Simulation summary

At the r2SCAN+rVV10 level, P4/mmm TiAl(101) on P-3m1 SrMg2Sb2(0001), fit 2 (remark: this method failed a lab check: work of separation) shows a W_sep of 1.34 J m⁻².

According to r2SCAN+rVV10, ScAs(100) on Zn₃P₂(001) (remark: this method failed a lab check: work of separation) has a W_sep of 0.949 J m⁻².

According to r2SCAN+rVV10, Co₂FeGa(110) on GdScO₃(001) (remark: this method failed a lab check: work of separation) has a W_sep of 1.74 J m⁻².

According to r2SCAN, for its lowest face, tetragonal MnFeAl₄ (P4/mmm) has a surface energy γ of 1.47 J m⁻² and an electron work function of 4.35 eV.

At the r2SCAN+rVV10 level, SrSiO₃(100) on Ca₃V₂O₈(100), coincidence cell 2 shows a W_sep of 1.43 J m⁻², a shortest interfacial contact distance of 2.16 angstrom and a potential step due to the interface dipole of -1.60 eV.

At the r2SCAN+rVV10 with HSE06 band edges level, AlInP₂(001) [zincblende (100)] on La₄Ti₃O₁₂(101̄4) shows a valence band offset ΔEv (positive if lower in La₄Ti₃O₁₂) of 2.60 eV and a conduction band offset ΔEc (positive if lower in La₄Ti₃O₁₂) of 0.296 eV.

According to r2SCAN+rVV10, P63/mmc C(0001) on I4/mmm BaO2(110) has a shortest interfacial contact distance of 3.27 angstrom and a potential step due to the interface dipole of 0.936 eV.

At the r2SCAN+rVV10 level, FeNi₃(111) on TaNi₃(100), coincidence cell 2 shows a W_sep of 5.06 J m⁻², a shortest interfacial contact distance of 2.48 angstrom and a Φ(FeNi₃) − Φ(TaNi₃) of 0.0601 eV.

At the r2SCAN+rVV10 with HSE06 band edges level, MoSe2 on HfNCl shows a conduction band offset ΔEc (positive if lower in HfNCl) of 0.307 eV.

At the HSE06+SOC level, the InAlSb (31.25% In)–InPSb (81.25% Sb) heterointerface on InP₀.₁₈₇₅Sb₀.₈₁₂₅(001) shows a conduction band offset ΔEc (positive if lower in In₀.₃₁₂₅Al₀.₆₈₇₅Sb) of -0.870 eV, a valence band offset ΔEv (positive if lower in InP₀.₁₈₇₅Sb₀.₈₁₂₅) of -0.106 eV, a calculated band gap of In₀.₃₁₂₅Al₀.₆₈₇₅Sb of 1.10 eV and a calculated band gap of InP₀.₁₈₇₅Sb₀.₈₁₂₅ of 0.124 eV.

At the r2SCAN+rVV10 with HSE06 band edges level, HgI2 on antimonene (remark: this method failed a lab check: barrier for holes) shows a valence band offset ΔEv (positive if lower in HgI₂) of 1.47 eV.

At the HSE06+SOC level, the Ge–SiGe (75% Ge) heterointerface on Si₀.₅Ge₀.₅(001) shows a conduction band offset ΔEc (positive if lower in Ge) of -0.0898 eV, a valence band offset ΔEv (positive if lower in Si₀.₂₅Ge₀.₇₅) of 0.257 eV, a calculated band gap of Ge of 0.681 eV and a calculated band gap of Si₀.₂₅Ge₀.₇₅ of 0.848 eV.

At the r2SCAN+rVV10 with HSE06 band edges level, Fm-3m PrH2(111) on P-43m Cu3TaTe4(110) (remark: this method failed a lab check: a barrier's change between two metals on one substrate; 4f levels left out) shows an n-type Schottky barrier height of 0.491 eV and a p-type Schottky barrier height of 1.14 eV.

According to r2SCAN+rVV10 with HSE06 band edges, Mg₂Si(110) on Ba₂ZnN₂(110) has a valence band offset ΔEv (positive if lower in Ba₂ZnN₂) of 1.02 eV and a conduction band offset ΔEc (positive if lower in Ba₂ZnN₂) of 0.376 eV.

According to r2SCAN+rVV10 with HSE06 band edges, Ar(100) on Si(110), coincidence cell 3 has a valence band offset ΔEv (positive if lower in Si) of -5.52 eV and a conduction band offset ΔEc (positive if lower in Si) of 3.78 eV.

At the r2SCAN+rVV10 level, AlInP₂(112) [zincblende (110)] on Mg₂GeO₄(110) shows a W_sep of 2.09 J m⁻², a shortest interfacial contact distance of 1.75 angstrom and a potential step due to the interface dipole of -0.311 eV.